Relaxed structures from a DFT study of the ligand transfer F* + AlCl2(CH3) → Cl* + AlFCl(CH3), which hands Cl to a top Li atom (originally bonded to 5 F) on LiF(100)

They can include metastable forms and reference structures, such as a clean host or a free molecule. Learned potentials proposed many of the starting structures, and made any amorphous part.

A slab (AlCCl2F75H3Li75), relaxed in r2SCAN+rVV10 with the first 60 atoms held:
157
Lattice="11.5842 0 0 -5.4514 10.2214 0 0 0 25" pbc="T T F"
F 0 0 6
F 2.726 0.682 6.001
F 5.452 1.363 6.001
F 8.177 2.044 6.001
F -0.681 2.726 6
F 2.045 3.407 6.001
F 4.77 4.088 6
F 7.496 4.77 6
F -1.363 5.451 6
F 1.363 6.133 6.001
F 4.089 6.814 6
F 6.814 7.496 6
F -2.044 8.177 6
F 0.682 8.859 6
F 3.407 9.54 6
Li 7.155 0.34 6.057
Li 9.881 1.022 6.057
Li 1.022 1.703 6.057
Li 3.748 2.385 6.057
Li 6.473 3.066 6.057
Li 9.199 3.748 6.058
Li 0.341 4.429 6.057
Li 3.066 5.111 6.057
Li 5.792 5.792 6.057
Li -3.066 6.473 6.057
Li -0.341 7.155 6.058
Li 2.385 7.836 6.057
Li 5.111 8.518 6.057
Li -3.748 9.199 6.057
Li -1.022 9.881 6.058
Li 0 0 7.998
F 7.155 0.341 8.009
Li 2.725 0.681 7.998
F 9.881 1.022 8.008
Li 5.451 1.363 7.999
F 1.023 1.704 8.008
Li 8.177 2.044 7.998
F 3.748 2.385 8.009
Li -0.682 2.725 7.998
F 6.474 3.067 8.008
Li 2.044 3.407 7.998
F 9.2 3.748 8.008
Li 4.77 4.088 7.998
F 0.341 4.429 8.008
Li 7.495 4.77 7.998
F 3.067 5.111 8.009
Li -1.363 5.451 7.998
F 5.793 5.792 8.008
Li 1.363 6.133 7.998
F -3.066 6.474 8.008
Li 4.088 6.814 7.998
F -0.34 7.155 8.008
Li 6.814 7.495 7.998
F 2.385 7.837 8.009
Li -2.045 8.177 7.998
F 5.111 8.518 8.008
Li 0.681 8.858 7.998
F -3.747 9.199 8.008
Li 3.407 9.54 7.998
F -1.022 9.881 8.008
F 0.004 -0.001 9.987
Li 7.154 0.339 9.997
F 2.73 0.69 9.994
Li 9.884 1.021 9.994
F 5.451 1.371 9.997
Li 1.019 1.704 9.995
F 8.171 2.047 9.998
Li 3.744 2.375 9.984
F -0.68 2.727 9.992
Li 6.487 3.061 9.991
F 2.052 3.41 9.997
Li 9.198 3.751 10
F 4.772 4.089 9.978
Li 0.337 4.429 9.995
F 7.487 4.767 10.002
Li 3.057 5.117 9.986
F -1.364 5.451 9.992
Li 5.801 5.803 9.989
F 1.367 6.13 9.996
Li -3.066 6.471 10
F 4.092 6.805 9.998
Li -0.345 7.157 9.993
F 6.811 7.49 9.997
Li 2.387 7.839 9.996
F -2.046 8.177 9.989
Li 5.109 8.519 9.996
F 0.682 8.859 9.99
Li -3.746 9.199 9.992
F 3.407 9.538 9.991
Li -1.02 9.879 9.997
Li 4.787 4.093 11.862
F 7.156 0.34 11.974
Li 2.72 0.671 11.982
F 9.891 1.017 11.963
Li 5.459 1.366 12.006
F 1.03 1.707 11.975
Li 8.187 2.039 11.989
F 3.763 2.42 12.008
Li -0.684 2.726 11.991
F 6.444 3.082 12.025
Li 2.041 3.407 11.994
F 9.199 3.748 11.976
F 0.346 4.433 11.976
Li 7.484 4.766 12.03
F 3.096 5.088 12.007
Li -1.372 5.451 11.993
F 5.774 5.763 12.025
Li 1.347 6.145 11.982
F -3.069 6.472 11.978
Li 4.096 6.813 12.006
F -0.344 7.156 11.972
Li 6.818 7.502 11.992
F 2.379 7.83 11.971
Li -2.048 8.176 11.991
F 5.111 8.515 11.972
Li 0.68 8.862 11.989
F -3.744 9.207 11.964
Li 3.41 9.538 11.99
F -1.028 9.885 11.97
Li 6.132 10.216 11.99
Li 9.888 1.016 13.935
F 5.425 1.364 13.943
Li 1 1.702 13.936
F 8.225 2.012 13.937
Li 3.684 2.278 13.941
Li 0.321 4.425 13.937
Li 2.958 5.175 13.941
F 4.065 6.796 13.945
Li -0.348 7.161 13.938
F 6.838 7.545 13.936
Li 2.385 7.851 13.937
Li -3.75 9.203 13.934
Li -1.013 9.864 13.938
F -0.005 0.01 13.975
Li 7.162 0.322 13.952
F 2.71 0.669 13.981
F -0.669 2.732 13.978
F 2.066 3.415 13.97
Li 9.21 3.751 13.958
F 7.484 4.766 13.98
F -1.365 5.45 13.98
F 1.34 6.139 13.983
Li -3.051 6.476 13.955
F -2.035 8.179 13.977
Li 5.104 8.535 13.955
F 0.683 8.86 13.977
F 3.409 9.528 13.976
Li 6.618 2.966 14.057
Li 5.872 5.946 14.061
F 4.751 4.081 14.55
Al 4.916 4.121 16.339
Cl 6.51 2.715 16.656
Cl 5.655 6.115 16.658
H 2.83 2.693 16.774
H 2.407 4.403 16.782
C 3.178 3.685 17.078
H 3.211 3.689 18.17

A slab (AlCCl2F75H3Li75), relaxed in r2SCAN+rVV10 with the first 60 atoms held:
157
Lattice="11.5842 0 0 -5.4514 10.2214 0 0 0 25" pbc="T T F"
F 0 0 6
F 2.726 0.682 6.001
F 5.452 1.363 6.001
F 8.177 2.044 6.001
F -0.681 2.726 6
F 2.045 3.407 6.001
F 4.77 4.088 6
F 7.496 4.77 6
F -1.363 5.451 6
F 1.363 6.133 6.001
F 4.089 6.814 6
F 6.814 7.496 6
F -2.044 8.177 6
F 0.682 8.859 6
F 3.407 9.54 6
Li 7.155 0.34 6.057
Li 9.881 1.022 6.057
Li 1.022 1.703 6.057
Li 3.748 2.385 6.057
Li 6.473 3.066 6.057
Li 9.199 3.748 6.058
Li 0.341 4.429 6.057
Li 3.066 5.111 6.057
Li 5.792 5.792 6.057
Li -3.066 6.473 6.057
Li -0.341 7.155 6.058
Li 2.385 7.836 6.057
Li 5.111 8.518 6.057
Li -3.748 9.199 6.057
Li -1.022 9.881 6.058
Li 0 0 7.998
F 7.155 0.341 8.009
Li 2.725 0.681 7.998
F 9.881 1.022 8.008
Li 5.451 1.363 7.999
F 1.023 1.704 8.008
Li 8.177 2.044 7.998
F 3.748 2.385 8.009
Li -0.682 2.725 7.998
F 6.474 3.067 8.008
Li 2.044 3.407 7.998
F 9.2 3.748 8.008
Li 4.77 4.088 7.998
F 0.341 4.429 8.008
Li 7.495 4.77 7.998
F 3.067 5.111 8.009
Li -1.363 5.451 7.998
F 5.793 5.792 8.008
Li 1.363 6.133 7.998
F -3.066 6.474 8.008
Li 4.088 6.814 7.998
F -0.34 7.155 8.008
Li 6.814 7.495 7.998
F 2.385 7.837 8.009
Li -2.045 8.177 7.998
F 5.111 8.518 8.008
Li 0.681 8.858 7.998
F -3.747 9.199 8.008
Li 3.407 9.54 7.998
F -1.022 9.881 8.008
Li 7.156 0.343 9.997
F 2.723 0.681 9.99
Li 9.879 1.024 9.997
F 5.45 1.364 9.991
Li 1.022 1.703 9.993
F 8.177 2.042 9.99
Li 3.75 2.383 9.997
F -0.678 2.725 9.988
Li 6.473 3.064 9.997
F 2.049 3.416 9.994
Li 9.202 3.746 9.993
F 4.769 4.097 9.998
Li 0.338 4.43 9.995
F 7.492 4.773 9.996
Li 3.063 5.102 9.986
F -1.361 5.453 9.992
Li 5.806 5.787 9.991
F 1.371 6.136 9.997
Li -3.067 6.477 10
F 4.091 6.815 9.977
Li -0.345 7.154 9.996
F 6.806 7.493 10
Li 2.376 7.843 9.987
F -2.045 8.177 9.992
Li 5.12 8.528 9.991
F 0.685 8.855 9.996
Li -3.747 9.195 10.001
F 3.409 9.53 9.999
Li -1.027 9.882 9.994
F 6.129 10.215 9.997
Li 4.108 6.818 11.862
Li 0.004 0.006 11.989
F 7.149 0.334 11.972
Li 2.721 0.679 11.992
F 9.879 1.019 11.972
Li 5.45 1.367 11.989
F 1.025 1.712 11.963
Li 8.179 2.042 11.991
F 3.742 2.388 11.972
Li -0.682 2.722 11.99
F 6.474 3.065 11.973
Li 2.038 3.395 11.981
F 9.209 3.744 11.965
Li 4.778 4.094 12.003
F 0.349 4.433 11.975
Li 7.504 4.765 11.988
F 3.082 5.146 12.008
Li -1.365 5.451 11.991
F 5.764 5.807 12.019
Li 1.361 6.133 11.994
F -3.067 6.473 11.978
F -0.335 7.158 11.977
Li 6.803 7.491 12.027
F 2.414 7.814 12.009
Li -2.054 8.177 11.995
F 5.092 8.488 12.023
Li 0.666 8.868 11.983
F -3.751 9.197 11.977
Li 3.414 9.539 12.004
F -1.026 9.882 11.972
F 0.024 0.049 13.936
Li 7.151 0.357 13.936
Li 1.02 1.705 13.938
Li 3.756 2.367 13.938
Li 9.205 3.741 13.936
F 4.744 4.091 13.944
Li 0.318 4.426 13.937
F 7.542 4.738 13.941
Li 3.002 5.001 13.942
Li -0.36 7.151 13.94
Li 2.279 7.901 13.943
F 3.385 9.521 13.95
Li -1.031 9.884 13.939
F 2.733 0.682 13.979
Li 9.873 1.036 13.956
F 5.452 1.364 13.978
F 8.178 2.033 13.975
F -0.688 2.735 13.977
Li 6.48 3.049 13.953
F 2.027 3.394 13.984
F -1.349 5.457 13.979
F 1.387 6.139 13.973
Li -3.055 6.476 13.955
F 6.802 7.489 13.98
F -2.048 8.176 13.98
F 0.657 8.865 13.984
Li -3.736 9.202 13.956
Li 5.939 5.691 14.072
Li 5.192 8.672 14.061
F 4.074 6.813 14.561
Al 4.245 6.864 16.35
Cl 5.817 5.428 16.663
Cl 5.038 8.839 16.656
H 2.105 5.515 16.776
H 1.757 7.241 16.795
C 2.495 6.487 17.09
H 2.522 6.483 18.182

A slab (ClF74Li75), relaxed in r2SCAN+rVV10 with the first 60 atoms held:
150
Lattice="11.5842 0 0 -5.4514 10.2214 0 0 0 25" pbc="T T F"
F 0 0 6
F 2.726 0.682 6.001
F 5.452 1.363 6.001
F 8.177 2.044 6.001
F -0.681 2.726 6
F 2.045 3.407 6.001
F 4.77 4.088 6
F 7.496 4.77 6
F -1.363 5.451 6
F 1.363 6.133 6.001
F 4.089 6.814 6
F 6.814 7.496 6
F -2.044 8.177 6
F 0.682 8.859 6
F 3.407 9.54 6
Li 7.155 0.34 6.057
Li 9.881 1.022 6.057
Li 1.022 1.703 6.057
Li 3.748 2.385 6.057
Li 6.473 3.066 6.057
Li 9.199 3.748 6.058
Li 0.341 4.429 6.057
Li 3.066 5.111 6.057
Li 5.792 5.792 6.057
Li -3.066 6.473 6.057
Li -0.341 7.155 6.058
Li 2.385 7.836 6.057
Li 5.111 8.518 6.057
Li -3.748 9.199 6.057
Li -1.022 9.881 6.058
Li 0 0 7.998
F 7.155 0.341 8.009
Li 2.725 0.681 7.998
F 9.881 1.022 8.008
Li 5.451 1.363 7.999
F 1.023 1.704 8.008
Li 8.177 2.044 7.998
F 3.748 2.385 8.009
Li -0.682 2.725 7.998
F 6.474 3.067 8.008
Li 2.044 3.407 7.998
F 9.2 3.748 8.008
Li 4.77 4.088 7.998
F 0.341 4.429 8.008
Li 7.495 4.77 7.998
F 3.067 5.111 8.009
Li -1.363 5.451 7.998
F 5.793 5.792 8.008
Li 1.363 6.133 7.998
F -3.066 6.474 8.008
Li 4.088 6.814 7.998
F -0.34 7.155 8.008
Li 6.814 7.495 7.998
F 2.385 7.837 8.009
Li -2.045 8.177 7.998
F 5.111 8.518 8.008
Li 0.681 8.858 7.998
F -3.747 9.199 8.008
Li 3.407 9.54 7.998
F -1.022 9.881 8.008
Li 7.156 0.341 9.994
F 2.728 0.68 9.987
Li 9.878 1.021 9.992
F 5.457 1.369 9.998
Li 1.024 1.703 9.99
F 8.174 2.054 10
Li 3.748 2.385 9.995
F -0.688 2.73 9.992
Li 6.468 3.058 9.995
F 2.046 3.407 9.987
Li 9.206 3.743 9.995
F 4.781 4.09 10.003
Li 0.339 4.431 9.994
F 7.496 4.77 9.992
Li 3.067 5.108 9.996
F -1.373 5.449 10.001
Li 5.785 5.797 9.996
F 1.361 6.133 9.988
Li -3.061 6.481 9.996
F 4.096 6.81 9.996
Li -0.341 7.154 9.996
F 6.817 7.486 10.001
Li 2.383 7.838 9.992
F -2.048 8.171 9.997
Li 5.113 8.518 9.993
F 0.68 8.86 9.986
Li -3.749 9.199 9.995
F 3.407 9.541 9.987
Li -1.022 9.88 9.994
F -5.45 10.22 9.986
Li 7.496 4.77 11.9
Li 0 0.002 11.978
F 7.15 0.336 11.968
Li 2.725 0.681 11.983
F 9.885 1.023 11.965
Li 5.448 1.356 11.991
F 1.022 1.703 11.964
Li 8.175 2.042 12.015
F 3.746 2.377 11.969
Li -0.678 2.723 11.986
F 6.487 3.088 12.032
Li 2.042 3.406 11.981
F 9.175 3.762 12.029
Li 4.769 4.086 12.016
F 0.342 4.425 11.964
F 3.064 5.115 11.966
Li -1.363 5.453 12.016
F 5.817 5.777 12.031
Li 1.364 6.133 11.981
F -3.08 6.452 12.029
Li 4.083 6.817 11.99
F -0.339 7.163 11.967
Li 6.816 7.497 12.018
F 2.384 7.836 11.965
Li -2.04 8.184 11.993
F 5.106 8.517 11.965
Li 0.682 8.858 11.985
F -3.742 9.204 11.969
Li 3.407 9.538 11.977
F -1.022 9.88 11.971
Li 7.171 0.307 13.926
Li 9.879 0.994 13.925
Li 1.017 1.706 13.926
Li 3.712 2.382 13.925
Li 0.36 4.442 13.926
Li 3.045 5.097 13.926
Li -0.306 7.156 13.928
Li 2.39 7.834 13.927
Li 5.113 8.541 13.923
Li -3.765 9.232 13.924
Li -1.022 9.88 13.936
F -0.007 0.016 13.972
F 2.713 0.689 13.979
F 5.431 1.328 13.992
F 8.191 1.974 13.958
F -0.658 2.712 13.988
Li 6.395 2.942 14.021
F 2.026 3.405 13.973
Li 9.316 3.671 14.018
F 4.702 4.067 13.958
F -1.296 5.473 13.957
Li 5.673 5.862 14.017
F 1.381 6.134 13.974
Li -2.99 6.599 14.024
F 4.067 6.828 13.986
F 6.801 7.564 13.959
F -2.024 8.212 13.992
F 0.693 8.851 13.979
F 3.413 9.522 13.975
Cl 7.494 4.769 15.057

A slab (AlCCl2F75H3Li75), relaxed in r2SCAN+rVV10 with the first 60 atoms held:
157
Lattice="11.5842 0 0 -5.4514 10.2214 0 0 0 25" pbc="T T F"
F 0 0 6
F 2.726 0.682 6.001
F 5.452 1.363 6.001
F 8.177 2.044 6.001
F -0.681 2.726 6
F 2.045 3.407 6.001
F 4.77 4.088 6
F 7.496 4.77 6
F -1.363 5.451 6
F 1.363 6.133 6.001
F 4.089 6.814 6
F 6.814 7.496 6
F -2.044 8.177 6
F 0.682 8.859 6
F 3.407 9.54 6
Li 7.155 0.34 6.057
Li 9.881 1.022 6.057
Li 1.022 1.703 6.057
Li 3.748 2.385 6.057
Li 6.473 3.066 6.057
Li 9.199 3.748 6.058
Li 0.341 4.429 6.057
Li 3.066 5.111 6.057
Li 5.792 5.792 6.057
Li -3.066 6.473 6.057
Li -0.341 7.155 6.058
Li 2.385 7.836 6.057
Li 5.111 8.518 6.057
Li -3.748 9.199 6.057
Li -1.022 9.881 6.058
Li 0 0 7.998
F 7.155 0.341 8.009
Li 2.725 0.681 7.998
F 9.881 1.022 8.008
Li 5.451 1.363 7.999
F 1.023 1.704 8.008
Li 8.177 2.044 7.998
F 3.748 2.385 8.009
Li -0.682 2.725 7.998
F 6.474 3.067 8.008
Li 2.044 3.407 7.998
F 9.2 3.748 8.008
Li 4.77 4.088 7.998
F 0.341 4.429 8.008
Li 7.495 4.77 7.998
F 3.067 5.111 8.009
Li -1.363 5.451 7.998
F 5.793 5.792 8.008
Li 1.363 6.133 7.998
F -3.066 6.474 8.008
Li 4.088 6.814 7.998
F -0.34 7.155 8.008
Li 6.814 7.495 7.998
F 2.385 7.837 8.009
Li -2.045 8.177 7.998
F 5.111 8.518 8.008
Li 0.681 8.858 7.998
F -3.747 9.199 8.008
Li 3.407 9.54 7.998
F -1.022 9.881 8.008
Li 7.156 0.339 9.999
F 2.73 0.671 9.994
Li 9.877 1.023 9.995
F 5.453 1.364 10.001
Li 1.028 1.701 9.998
F 8.173 2.056 9.997
Li 3.745 2.383 10.002
F -0.687 2.732 9.994
Li 6.468 3.058 9.996
F 2.047 3.405 9.986
Li 9.209 3.741 9.996
F 4.782 4.09 9.998
Li 0.343 4.426 9.995
F 7.502 4.779 9.988
Li 3.071 5.105 9.995
F -1.372 5.456 10.003
Li 5.783 5.798 9.997
F 1.357 6.134 9.99
Li -3.065 6.476 9.981
F 4.096 6.81 9.992
Li -0.331 7.151 9.991
F 6.823 7.489 10.003
Li 2.383 7.84 9.995
F -2.049 8.171 9.984
Li 5.109 8.519 9.996
F 0.67 8.857 9.992
Li -3.758 9.208 9.994
F 3.404 9.541 9.984
Li -1.017 9.892 9.996
F -5.447 10.218 9.99
Li 7.492 4.769 11.885
Li -2.043 8.202 11.88
Li 11.58 0.005 11.982
F 7.147 0.335 11.966
Li 2.731 0.663 12.025
F 9.878 1.029 11.954
Li 5.447 1.358 11.995
F 1.022 1.7 11.964
Li 8.174 2.045 12.013
F 3.749 2.375 11.969
Li -0.675 2.719 11.991
F 6.496 3.102 12.014
Li 2.049 3.395 11.983
F 9.173 3.774 12.024
Li 4.773 4.086 12.016
F 0.346 4.427 11.963
F 3.069 5.112 11.959
Li -1.355 5.445 12.014
F 5.825 5.778 12.019
Li 1.38 6.124 11.972
F -3.059 6.478 12.05
Li 4.088 6.816 11.988
F -0.37 7.171 11.997
Li 6.808 7.51 12.015
F 2.379 7.83 11.961
F 5.101 8.52 11.958
Li 0.67 8.865 12.007
F -3.72 9.182 12.006
Li 3.401 9.54 11.98
F -1.036 9.852 12.013
F 11.53 0.032 13.94
Li 7.181 0.318 13.946
Li 9.87 1.002 13.925
F 5.472 1.389 13.941
Li 1.02 1.71 13.949
F 8.204 1.987 13.948
Li 3.716 2.395 13.949
Li 0.367 4.416 13.932
Li 3.056 5.092 13.929
F -1.297 5.472 13.946
Li -0.209 7.076 13.938
F 6.795 7.544 13.921
Li 2.399 7.84 13.929
Li 5.091 8.536 13.939
F 2.707 0.671 13.965
F -0.654 2.72 13.978
Li 6.414 2.968 14.018
F 2.033 3.4 13.967
Li 9.318 3.664 14.029
F 4.71 4.085 13.951
Li 5.669 5.868 14.034
F 1.4 6.112 13.968
Li -3.052 6.51 13.99
F 4.064 6.832 13.976
F 0.688 8.821 13.958
F 3.401 9.523 13.963
Li -3.916 9.289 14.073
Li -0.92 10.045 14.128
F -2.041 8.116 14.459
Cl 7.499 4.764 15.079
F -0.958 9.853 16.044
Al -1.884 8.453 16.229
H -0.061 6.698 16.615
Cl -3.893 9.011 16.716
H -1.657 6.016 16.931
C -1.045 6.914 17.045
H -0.887 7.064 18.116

A slab (AlCCl2F75H3Li75), relaxed in r2SCAN+rVV10 with the first 60 atoms held:
157
Lattice="11.5842 0 0 -5.4514 10.2214 0 0 0 25" pbc="T T F"
F 0 0 6
F 2.726 0.682 6.001
F 5.452 1.363 6.001
F 8.177 2.044 6.001
F -0.681 2.726 6
F 2.045 3.407 6.001
F 4.77 4.088 6
F 7.496 4.77 6
F -1.363 5.451 6
F 1.363 6.133 6.001
F 4.089 6.814 6
F 6.814 7.496 6
F -2.044 8.177 6
F 0.682 8.859 6
F 3.407 9.54 6
Li 7.155 0.34 6.057
Li 9.881 1.022 6.057
Li 1.022 1.703 6.057
Li 3.748 2.385 6.057
Li 6.473 3.066 6.057
Li 9.199 3.748 6.058
Li 0.341 4.429 6.057
Li 3.066 5.111 6.057
Li 5.792 5.792 6.057
Li -3.066 6.473 6.057
Li -0.341 7.155 6.058
Li 2.385 7.836 6.057
Li 5.111 8.518 6.057
Li -3.748 9.199 6.057
Li -1.022 9.881 6.058
Li 0 0 7.998
F 7.155 0.341 8.009
Li 2.725 0.681 7.998
F 9.881 1.022 8.008
Li 5.451 1.363 7.999
F 1.023 1.704 8.008
Li 8.177 2.044 7.998
F 3.748 2.385 8.009
Li -0.682 2.725 7.998
F 6.474 3.067 8.008
Li 2.044 3.407 7.998
F 9.2 3.748 8.008
Li 4.77 4.088 7.998
F 0.341 4.429 8.008
Li 7.495 4.77 7.998
F 3.067 5.111 8.009
Li -1.363 5.451 7.998
F 5.793 5.792 8.008
Li 1.363 6.133 7.998
F -3.066 6.474 8.008
Li 4.088 6.814 7.998
F -0.34 7.155 8.008
Li 6.814 7.495 7.998
F 2.385 7.837 8.009
Li -2.045 8.177 7.998
F 5.111 8.518 8.008
Li 0.681 8.858 7.998
F -3.747 9.199 8.008
Li 3.407 9.54 7.998
F -1.022 9.881 8.008
Li 7.153 0.342 9.992
F 2.724 0.675 9.992
Li 9.877 1.024 9.991
F 5.453 1.369 9.994
Li 1.024 1.705 9.985
F 8.171 2.053 10.001
Li 3.754 2.396 9.998
F -0.689 2.73 9.991
Li 6.469 3.073 10.008
F 2.046 3.407 9.984
Li 9.192 3.751 10.008
F 4.776 4.087 9.996
Li 0.339 4.433 9.992
F 7.502 4.774 10.009
Li 3.076 5.111 9.995
F -1.376 5.457 10.008
Li 5.782 5.778 9.996
F 1.363 6.134 9.985
Li -3.059 6.468 9.993
F 4.096 6.816 9.99
Li -0.34 7.157 9.995
F 6.824 7.494 9.984
Li 2.393 7.83 9.995
F -2.054 8.17 10.003
Li 5.106 8.512 9.99
F 0.682 8.859 9.985
Li -3.745 9.201 9.992
F 3.414 9.537 9.992
Li -1.021 9.88 9.993
F 6.135 10.212 9.991
F 1.026 1.703 11.947
Li 6.81 7.45 11.895
Li 0.002 0.008 11.976
F 7.147 0.334 11.96
Li 2.732 0.692 11.974
F 9.88 1.018 11.952
Li 5.437 1.356 11.981
Li 8.173 2.042 12.001
F 3.746 2.386 11.975
Li -0.676 2.724 11.969
F 6.466 3.081 12.037
Li 2.041 3.402 11.964
F 9.183 3.763 12.022
F 0.341 4.429 11.956
Li 7.465 4.805 12.014
F 3.065 5.109 11.967
Li -1.365 5.461 12.017
F 5.811 5.801 11.957
Li 1.367 6.139 11.963
Li 4.132 6.784 12.031
F -0.334 7.165 11.965
F 2.4 7.835 11.966
Li -2.043 8.179 12.003
F 5.147 8.493 12.011
Li 0.685 8.86 11.975
F -3.766 9.171 12.009
Li 3.399 9.537 11.97
F -1.028 9.885 11.964
Li 4.787 4.124 12.052
F -3.095 6.487 12.083
F -0.011 0.055 13.919
Li 7.173 0.299 13.927
Li 9.882 1.009 13.924
Li 0.998 1.728 13.914
F 8.193 1.958 13.947
Li 3.687 2.373 13.944
Li 0.356 4.439 13.924
Li 2.967 5.075 13.887
Li -0.251 7.174 13.929
Li 2.395 7.826 13.931
Li 5.035 8.602 13.934
Li -3.701 9.339 13.943
Li -0.998 9.881 13.944
F 2.716 0.714 13.974
F 5.431 1.315 13.983
F -0.664 2.715 13.965
Li 6.408 2.885 13.985
F 1.991 3.403 13.956
Li 9.327 3.641 13.977
F 4.615 4.038 14.049
F -1.247 5.483 13.974
F 1.388 6.138 13.956
F 4.067 6.821 14.006
F -2.006 8.241 13.959
F 0.709 8.851 13.968
F 3.406 9.528 13.963
Li -2.76 6.575 14.203
F 6.782 7.833 14.614
Cl 7.48 4.781 14.751
Li 5.304 5.625 14.761
Al 6.593 7.746 16.387
F 5.534 6.418 16.451
H 4.793 9.572 16.536
H 0.258 0.045 16.81
Cl -2.987 7.342 17.016
C 5.767 9.389 17.003
H 5.591 9.357 18.082
